With LC-ωPBE-D3(BJ)/SMD//B3LYP-D4 with no outer waters, we obtain for the aqueous conversion of [Ni(C3H4N2)3(H2O)3]²⁺ (octahedral, triplet, ligand bound by 3 ring N, protonated at ring N ×3) to [Ni(C3H4N2)3(H2O)]²⁺ (square planar, singlet, ligand bound by 3 ring N, protonated at ring N ×3) (balanced by liquid water; ligand, in any protonation state: imidazole) (remark: not checked against measurements) a standard Gibbs energy change at 25 °C of 32.6 kJ/mol.
Calculations on the aqueous conversion of [Au(C2H4NO2)2]⁺ (square planar, singlet, ligand bound by 2 amine N and 2 carboxyl O) to [Au(C2H4NO2)(C2H5NO2)(OH)]⁺ (square planar, singlet, ligand bound by 2 amine N and 1 carboxyl O, protonated at carboxyl O) (balanced by liquid water; ligand, in any protonation state: glycinate) with LC-ωPBE-D3(BJ)/SMD//B3LYP-D4 with no outer waters (remark: not checked against measurements) yield a standard Gibbs energy change at 25 °C of 28.1 kJ/mol.
Calculations on the aqueous conversion of [CeF3(H2O)4] (distorted pentagonal bipyramidal, doublet) to [CeF3(H2O)3] (octahedral, doublet) (balanced by liquid water) with LC-ωPBE-D3(BJ)/SMD//B3LYP-D4 with no outer waters (remark: not checked against measurements) yield a standard Gibbs energy change at 25 °C of -10.4 kJ/mol.
Calculations on the formation of trigonal bipyramidal [NbOBr(OH)2(H2O)] (singlet) from distorted octahedral [NbOBr(OH)2(H2O)2] (singlet) in water (mass-balanced with liquid-phase water) with PBE0-D3(BJ)/SMD//B3LYP-D4 with no outer waters (remark: not checked against measurements) yield a standard Gibbs energy change at 25 °C of 8.9 kJ/mol.
With LC-ωPBE-D3(BJ)/SMD//B3LYP-D4 with no outer waters, we obtain for the aqueous conversion of [Bi(SO4)2(H2O)6]⁻ (distorted dodecahedral, singlet, ligand bound by 2 sulfuryl O) to [Bi(SO4)2(H2O)5]⁻ (square antiprismatic, singlet, ligand bound by 3 sulfuryl O) (balanced by liquid water; ligand, in any protonation state: sulfate) (remark: not checked against measurements) a standard Gibbs energy change at 25 °C of 3.3 kJ/mol.
With r²SCAN-D4/SMD//B3LYP-D4 with no outer waters, we obtain for the aqueous conversion of [WO(C2HO4)(C2O4)2(H2O)]⁻ (pentagonal bipyramidal, singlet, ligand bound by 5 carboxyl O, protonated at carboxyl O) to [WO2(C2HO4)(C2H2O4)(C2O4)]⁻ (octahedral, singlet, ligand bound by 4 carboxyl O, protonated at carboxyl O ×3) (balanced by liquid water; ligand, in any protonation state: oxalate) (remark: not checked against measurements) a standard Gibbs energy change at 25 °C of 1.1 kJ/mol.
With LC-ωPBE-D3(BJ)/SMD//B3LYP-D4 with no outer waters, we obtain for the aqueous conversion of [Hg(C2H7NO)2]²⁺ (roughly seesaw, singlet, ligand bound by 2 alcohol OH and 2 amine N, protonated at coordinated alcohol O ×2) to [Hg(C2H7NO)2(H2O)]²⁺ (seesaw, singlet, ligand bound by 1 alcohol OH and 2 amine N, protonated at alcohol O and coordinated alcohol O) (balanced by liquid water; ligand, in any protonation state: ethanolamine) (remark: not checked against measurements) a standard Gibbs energy change at 25 °C of 17.6 kJ/mol.
With PBE0-D3(BJ)/SMD//B3LYP-D4 with no outer waters, we obtain for the aqueous conversion of [Zn(C6H6NO6)(H2O)2]⁻ (distorted octahedral, singlet, ligand bound by 1 amine N and 3 carboxyl O) to [Zn(C6H6NO6)(H2O)]⁻ (trigonal bipyramidal, singlet, ligand bound by 1 amine N and 3 carboxyl O) (balanced by liquid water; ligand, in any protonation state: nitrilotriacetate) (remark: not checked against measurements) a standard Gibbs energy change at 25 °C of -15.6 kJ/mol.
Calculations on the aqueous conversion of [CeF4(OH)(H2O)2]⁻ (pentagonal bipyramidal, singlet) to [CeF4(OH)]⁻ (trigonal bipyramidal, singlet) (mass-balanced with liquid-phase water) with r²SCAN-D4/SMD//B3LYP-D4 with no outer waters (remark: not checked against measurements) yield a standard Gibbs energy change at 25 °C of -2.3 kJ/mol.
With PBE0-D3(BJ)/SMD//B3LYP-D4 with no outer waters, we obtain for the aqueous conversion of [Ta(C6H4O2)2(OH)2]⁻ (distorted octahedral, singlet, ligand bound by 4 phenolic O) to [Ta(C6H4O2)2(OH)2(H2O)]⁻ (pentagonal bipyramidal, singlet, ligand bound by 4 phenolic O) (balanced by liquid water; ligand, in any protonation state: catecholate) (remark: not checked against measurements) a standard Gibbs energy change at 25 °C of 34.1 kJ/mol.
Calculations on the aqueous conversion of [Cd(C4H5O6)(H2O)6]⁺ (capped trigonal prismatic, singlet, ligand bound by 1 carboxyl O, protonated at alcohol O ×2 and carboxyl O) to [Cd(C4H5O6)(H2O)5]⁺ (octahedral, singlet, ligand bound by 1 carboxyl O, protonated at alcohol O ×2 and carboxyl O) (balanced by liquid water; ligand, in any protonation state: L-tartrate) with ωB97M-V/SMD//B3LYP-D4 with no outer waters (remark: not checked against measurements) yield a standard Gibbs energy change at 25 °C of -14.8 kJ/mol.
Calculations on the aqueous conversion of [Cu(C6H15NO3)(H2O)]²⁺ (trigonal bipyramidal, doublet, ligand bound by 3 alcohol OH and 1 amine N, protonated at coordinated alcohol O ×3) to [Cu(C6H15NO3)(H2O)2]²⁺ (octahedral, doublet, ligand bound by 3 alcohol OH and 1 amine N, protonated at coordinated alcohol O ×3) (balanced by liquid water; ligand, in any protonation state: triethanolamine) with ωB97M-V/SMD//B3LYP-D4 with no outer waters (remark: not checked against measurements; a structure keeps a stray imaginary mode) yield a standard Gibbs energy change at 25 °C of -0.3 kJ/mol.